First-principles data

[AM05] Zr2Pt3Al (R-3m): density of electronic states g(E) within roughly 0.2 eV on either side of the Fermi level = 1.071 states/eV per atom